Simulation summary

formula & symmetry & case & method & remark & formation energy [eV] \\
\hline
RbKRhF6 & F-43m & neutral Rb vacancy, 36-atom cell, from the pure elements & PBEsol & - & 5.1 \\
Ta4C3 & R3m & neutral C vacancy (site 1 of 3), 28-atom cell, C-rich & SevenNet-0 (machine-learned potential) & - & 1.0 \\
In3Al2P3As2 & Cm & neutral Al-on-In antisite (site 1 of 3), 30-atom cell, from the pure elements & PET-OMat-S (machine-learned potential) & - & -0.7 \\
MnP-type FeP & Pnma & neutral Fe vacancy, 32-atom cell, Fe-rich & MACE-MPA-0 (machine-learned potential) & - & 1.7 \\
Sc2InAlN4 & Pmm2 & neutral In vacancy, 32-atom cell, from the pure elements & PET-OMat-S (machine-learned potential) & - & 4.1 \\
gallium monosulfide (GaS) & R-3m, #166 & neutral S self-interstitial, S-rich limit, 28-atom supercell & PBE+D3(BJ) & - & 1.7 \\
Cu3Ge & P-6m2 & neutral Cu vacancy (next to 12 Cu), 36-atom cell, Cu-rich & MACE-MPA-0 (machine-learned potential) & - & 1.3 \\
manganese diboride (MnB$_2$) & P6/mmm, #191 & neutral B self-interstitial, B-rich limit, 24-atom supercell & SevenNet-l3i5 (machine-learned potential) & - & 1.1 \\
tantalum monocarbide (TaC) & P6$_3$mc, #186 & neutral Ta monovacancy (site 2 of 3), Ta-rich limit, 36-atom supercell & PBEsol & - & 4.7 \\
indium gallium magnesium oxide (InGaMgO$_4$) & R3m, #160 & neutral Mg monovacancy, 28-atom cell, chemical potentials of the pure elements & MACE-MPA-0 (machine-learned potential) & - & 8.1 \\
W$_3$TaS$_6$Te$_2$ & P3m1, #156 & neutral antisite Te on the S sublattice (site 3 of 6), 36-atom cell, chemical potentials of the pure elements & PBE+D3(BJ) & - & 1.6 \\
intermetallic SrScIr$_4$ & F-43m, #216 & neutral antisite Ir on the Sc sublattice, 24-atom cell, chemical potentials of the pure elements & PBE & doubtful: it includes the strain energy of another functional's geometry & 4.4 \\
Mo$_4$S$_5$Se$_3$ & Pm, #6 & neutral H interstitial defect, 24-atom cell, chemical potentials of the pure elements & LDA & doubtful: it includes the strain energy of another functional's geometry & 0.9 \\
Ti$_3$CN$_2$ & P-3m1, #164 & neutral C monovacancy, 24-atom cell, chemical potentials of the pure elements & PET-OMat-S (machine-learned potential) & - & 1.1 \\
zirconium titanium nitride (ZrTiN$_2$) & R-3m, #166 & neutral N monovacancy (next to 6 Zr), 32-atom cell, chemical potentials of the pure elements & PBEsol & - & 3.4 \\
Zr$_2$Hf$_2$CN$_2$ & R3m, #160 & neutral Hf self-interstitial, 28-atom cell, chemical potentials of the pure elements & PBEsol & - & 6.7 \\
Rb$_3$As$_5$O$_9$ & P31m, #157 & neutral O monovacancy (2-fold site), 34-atom cell, chemical potentials of the pure elements & PBE & doubtful: it includes the strain energy of another functional's geometry & 3.4 \\
Sn$_3$Ge$_3$Si$_4$ & Cm, #8 & neutral Sn monovacancy (next to 3 Ge and 1 Si), 30-atom cell, chemical potentials of the pure elements & MACE-MPA-0 (machine-learned potential) & - & 1.3 \\
AlGa$_5$N$_3$P$_3$ & P3m1, #156 & neutral antisite Ga on the Al sublattice, 48-atom cell, chemical potentials of the pure elements & MACE-MPA-0+D3(BJ) (machine-learned potential) & - & 1.6 \\
cuprite (dicopper oxide) & - & neutral Cu monovacancy, Cu-rich limit, 24-atom supercell & PBE & - & 0.4 \\
Pd$_2$SrAsP & I4mm, #107 & neutral Sr self-interstitial, 25-atom cell, chemical potentials of the pure elements & PET-MAD-S 1.6 (machine-learned potential) & - & 3.0 \\
In2GaAsSb2 & Pm & neutral In vacancy (site 2 of 4), 24-atom cell, from the pure elements & PET-OMat-S+D3(BJ) (machine-learned potential) & - & 2.1 \\
SnPtSSe3 & P3m1 & neutral Sn vacancy, 24-atom cell, from the pure elements & PBE & doubtful: it includes the strain energy of another functional's geometry & 3.3 \\
Ir2PtNiSi4 & Pm & neutral Si vacancy (site 3 of 4), 32-atom cell, from the pure elements & MACE-MPA-0 (machine-learned potential) & - & 2.3 \\